DFT results

## (111)-oriented silicon with 66.7% F and 33.3% Cl surface coverage at −1.5% strain
VASP (PBE) results
reaction energy for surface grafting: -0.757 eV per site
ionization energy I: 6.19 eV
EA: 5.75 eV